Simulation summary

Task: estimate the r2SCAN meta-GGA result for tin at the commensurate interface between Cu(111) and the Ta-terminated (0001) surface of trigonal Ta2N (Γ = 1/0.72 atoms/nm², 13:9 interface supercell, twisted by 13.9°, Ta2N lattice strained -1.2% and -1.2%) (remark: this method missed its lab check; an idealized interface, with no sites tried inside the Ta2N; the conductor would break within itself first).
Answer: Δ(2γ_int) per solute atom in the Rice-Wang model, solute on the Cu fracture surface (negative = embrittling) -1.25 eV and ΔW_sep per unit area, solute staying with the Cu slab on separation -0.28 J/m²

Q: What does r2SCAN+rVV10 give for the reaction [C2H5O]* + Mo(PhEt)2 → [C2H5O]Mo(PhEt)* + PhEt (Mo(PhEt)2 = bis(ethylbenzene)molybdenum) at a full inhibitor layer of ethanol (bound by EtOH → C2H5O* + ½ H2; 5.9 per nm²), less one molecule per cell, on pristine Mo(110) (supercell area of 1.54 nm²) (remark: not checked against measurements; a structure isn't fully relaxed; the reference layer relaxed to a lower form; the separated products may be too high)?
A: The reaction energy between isolated reactants and isolated products is 0.01 eV.

Q: What does optB88-vdW//rev-vdW-DF2 give for O2 adsorbed on Ru(0001) precovered with 1.3 dmpd per nm² (1.59 nm² cell, dmpd: 2,4-dimethylpentadienyl) (remark: the same calculation in rev-vdW-DF2 missed its lab check on clean surfaces; an adsorbed state may be short-lived; only a state on top of the layer, and a chemisorbed one may have been missed)?
A: The adsorption energy ΔE_ads (exothermic negative) is -0.30 eV.

Task: estimate the B2GP-PLYP-D3(BJ)//ωB97X-D3(BJ) result for the gas-phase dissociative electron attachment e⁻ + Ta(NtBu)(NEtMe)3 → Ta(NtBu)(NEtMe)2 + NEtMe⁻ (remark: not checked against measurements).
Answer: thermochemical threshold at 0 K 3.58 eV